Computed values

With RPBE//rev-vdW-DF2, we obtain for CH₃CCH adsorbed on the Mo (321) facet (remark: the same calculation in rev-vdW-DF2 missed its lab check on binding energies) a harmonic free energy of adsorption at 10 Pa (200 °C) of -1.53 eV, a harmonic free energy of adsorption at 10 Pa (300 °C) of -1.26 eV and a harmonic free energy of adsorption at 10 Pa (400 °C) of -1.00 eV.

Calculations on the reaction AlI2* + F* → Al vacancy + AlFI2(g) at a top Al atom (originally bonded to 5 F) on AlF₃ (amorphous) (1.39 nm² cell) with ωB97M-V//r²SCAN+rVV10 (remark: not checked against measurements; one site of one small amorphous model) yield a desorption energy of the etch product of 3.76 eV.

With LAK on r²SCAN geometries, we obtain for an O atom (bonded to 1 Ga and 2 Zn at 1.81 to 2.00 Å) in InGaZnO₄ in the amorphous state (defect-free, quenched sample 7) (remark: such values missed their lab check; a learned potential made the glass) a quadrupole coupling C_Q of ¹⁷O of 3.88 MHz.

Calculations on the 16-formula-unit anatase TiO₂ cell containing 1 substitutional Al_Ti and 1 interstitial Li_i (lowest arrangement found, stress-free, space group C2, the ideal anatase cell's axes a ≤ b) with r²SCAN+rVV10 (remark: not checked against measurements) yield a lattice constant a of 3.783 Å, a lattice constant b of 3.783 Å, a lattice constant c of 9.453 Å, a volume per formula unit of 33.83 Å³ and a largest deviation of a cell angle from 90° of 0.1 degrees.

Calculations on the gas-phase ion-pair formation e⁻ + GeMe3(StBu) → GeMe2(StBu)⁺ + CH3⁻ + e⁻ with B2GP-PLYP-D3(BJ)//ωB97X-D3(BJ) (remark: not checked against measurements) yield a thermochemical threshold energy at 0 K of 9.24 eV.

Calculations on the reaction Ru(PhEt)(chd)* + O* → Ru(PhEt)* + cyclo[CH(O)CH2CH2CHCHCH]* on Ru(10-15) (PhEt: ethylbenzene, chd: 1,3-cyclohexadiene) with rev-vdW-DF2 (remark: this method puts whole depositions too far uphill; a bond is so stretched that an adsorbate may be little more than its pieces) yield a reaction energy (each species adsorbed separately) of 0.50 eV.

With DFT-PBEsol, we obtain for orthorhombic calcium metastannate in Pnma a static dielectric constant (at 0 K) of 19.

Calculations on the reaction N-H* + PCl3 → N-PCl2* + HCl on amorphous Si₃N₄ with 4.3×10¹⁴ cm⁻² NH₂ and 4.3×10¹⁴ cm⁻² NH (1.16 nm² cell, gas at 10 Pa) with transition-state theory on HSE06-D3(BJ)//r²SCAN+rVV10 (remark: r2SCAN+rVV10 missed its lab check on sticking probabilities; its edge-sharing tetrahedra may be unusually reactive; one patch of a glass that a learned potential made; the adsorbed molecule has a nearly broken bond; the slab has a lower form) yield a Arrhenius activation energy of the reaction from the adsorbed state (250 °C) of 0.45 eV and a log10 of the rate constant of the reaction from the adsorbed state in s⁻¹ (250 °C) of 8.0.

Calculations on gaseous IrClBr2 (name: dibromochloroiridium) with CCSD(T)//ωB97X-D3(BJ) (remark: not checked against measurements; a ground state's spin is unsure) yield an adiabatic ionization energy of 9.30 eV, an adiabatic electron affinity of 3.44 eV and an anion vertical detachment energy of 3.56 eV.

Calculations on orthorhombic lutetium germanide LuGe₂ in Cmcm (averaged over orientations, single crystal with fully diffuse surfaces) with PBEsol + a Boltzmann size-effect model (remark: not checked against measurements; its bulk resistivity comes from a calculation that missed its lab check) yield a square-wire resistivity at 295 K (5 nm wide) of 48.1 μΩ cm, a square-wire resistivity at 295 K (10 nm wide) of 33.8 μΩ cm, a square-wire resistivity at 295 K (20 nm wide) of 26.6 μΩ cm and a square-wire resistivity at 295 K (50 nm wide) of 22.6 μΩ cm.

Calculations on a freestanding (101)-oriented tetragonal Hf₀.₅Zr₀.₅O₂ (P42/nmc) thin film with a thickness of 5 cation layers (indexed on a 3.6 × 3.6 × 5.2 Å cell, Hf and Zr in alternate planes, with 1 × (3 O replaced by 2 N) on each face per 45 Å² cell) with r²SCAN+rVV10 (remark: not checked against measurements; it may have no barrier to the lower form; only metastable) yield a mean bond length of N bound to 3 cations (at the face with the lower vacuum level) of 2.11 Å, a mean Bader charge of N bound to 3 cations (at the face with the lower vacuum level) of -1.66 e, a mean bond length of O bound to 2 cations (at the face with the lower vacuum level) of 2.02 Å, a mean Bader charge of O bound to 2 cations (at the face with the lower vacuum level) of -1.32 e, a mean bond length of O bound to 3 cations (at the face with the lower vacuum level) of 2.18 Å and a mean Bader charge of O bound to 3 cations (at the face with the lower vacuum level) of -1.36 e.

With r²SCAN+rVV10 on rev-vdW-DF2 geometries, we obtain for an ordered monolayer of the sulfonic acid C8H18O3S (R-SO3H → RSO3* + H*, R = octyl, H* on a surface anion) on adsorbate-free monoclinic HfO₂(001) surface (2.53 molecules per nm², 2 per cell) (remark: this kind of calculation missed its lab check; such changes were mostly too negative; includes a rearrangement of the surface) a change in work function on coating (the step in the vacuum level, with no band bending) of -1.29 eV.